inverse Heusler Fe2CoSi [F-43m], (110) surface, 7.8 Å film by HISS → magnetic moment 1.8 μB per atom
monoclinic ScIrGa2 intermetallic [No. 11] by r²SCAN → electronic density of states near the Fermi level (within about 0.2 eV) 0.540 states/eV per atom
orthorhombic strontium stannate [No. 63], (110)-oriented surface, film 6.1 angstroms in thickness by SevenNet-l3i5 (machine-learned potential) → E_surf 0.9 J m-2
orthorhombic Ru6Al5P (ruthenium aluminum phosphide) [No. 71], Al_Ru× defect (next to 6 Al, 2 P and 6 Ru), supercell size: 24 atoms, reference: pure elements by HSE06 (remark: doubtful: it includes the strain energy of another functional's geometry) → formation enthalpy -0.3 eV
trigonal ordered Mg0.5Zn0.5O [No. 156], In_Zn defect, 1 out of 9 by PBEsol → ΔE_sub 1.1 eV
rhombohedral Sr2CuO2At [No. 166], Cu_At× defect, supercell size: 42 atoms, reference: pure elements by MS-PBEl (remark: doubtful: it includes the strain energy of another functional's geometry) → formation enthalpy 3.9 eV
monoclinic HfZrV2C3N [No. 10] by PET-OMAD-S (machine-learned potential) → formation energy per atom -1.0 eV/atom
Sc4HfTiO10 [Cm], Cd substituting for Sc (site 1 of 4), 1 in 12 by HSE06 → calculated widest band gap in the vicinity of the Fermi level 2.848 eV, calculated electronic gap between occupied and empty levels 2.032 eV, total magnetization of the cell 1 μB, highest spin magnetic moment among all atomic sites 0.543 μB
Zr2PdNi2 intermetallic, thin film exposing the (100) face, about 10 Å thick, orientation given in the ordered crystal's axes, with gold in place of the outermost nickel by BEEF-vdW → work function φ 4.0 eV
tetragonal Ti6Fe4AlIn intermetallic [No. 139] by SevenNet-0 (machine-learned potential) → modulus of rigidity (Hill average) 23.10 GPa, VRH Young's modulus 64.97 GPa, Γ-point frequency of the computational cell's topmost phonon branch 274.4 cm^-1, formation energy referenced to the P4/mmm phases of Ti3Fe2Al and Ti3Fe2In 17.06 meV/atom, Hill-averaged Poisson ratio 0.406, longitudinal wave velocity of the polycrystalline aggregate 4.910 km/s
CaAu2Si2 (calcium gold silicide), thin film exposing the (100) face, thickness ≈ 11 Å, Ni substituted for the outermost Au by PBEsol → average distance from each atom to its closest neighbor 2.512 Å, thickness between the outermost atoms 8.670 Å, substituent–host nearest-neighbor distance in the film 2.303 Å
tetragonal aluminium phosphide [No. 136], (001)-oriented surface, film 15.6 angstroms in thickness by PBEsol+D3(BJ) → EA 4.0 eV